First-principles data

Q: What does rev-vdW-DF2 give for Sc(cyclo[C(CH2)CHCHCHCH])(MeCp)2 adsorbed on Al/Sc-terminated Al3Sc(111) (remark: a bond is so stretched that an adsorbate may be little more than its pieces)?
A: The closest Sc(ads)–Al(surf) contact is 2.80 Å, the shortest bond between an Sc atom of the adsorbate and an Sc atom of the surface is 3.56 Å, the closest C(ads)–Al(surf) contact is 2.10 Å, the closest C(ads)–Sc(surf) contact is 2.52 Å, the closest H(ads)–Sc(surf) contact is 2.26 Å and the longest C–C bond in the adsorbed species is 1.50 Å.